Computed values

crystal; space group; system; theory; remark; highest-frequency Γ mode without LO–TO splitting [cm-1]
AlB2GaN4; Amm2, no. 38; +2% [100] uniaxial strain; GGA-PBEsol; without LO-TO splitting; 928